Simulation summary

r2SCAN run on Na2LiP3O9·4H2O [P-1] finished: 1s orbital population per H atom (occupied states) = 0.4, band center ε_1s − E_VBM of occupied H states = -6.10 eV, 3p orbital population per P atom (occupied states) = 1.2, band center ε_3p − E_VBM of occupied P states = -5.31 eV, 2p orbital population per O atom (occupied states) = 5.0, band center ε_2p − E_VBM of occupied O states = -2.72 eV